First-principles data

According to HSE06 hybrid DFT, ZnHg4S4Se (P1, triclinic) (same cell size and shape as ZnCd4S4Se) has a calculated band gap of 0.8 eV.